EuMgF4 (Cmcm): calculated and measured properties

Density
- calculated, r2SCAN: 5.2 g/cm³
- experiment: 5.21 g/cm³ (X-ray density, X-ray powder diffraction)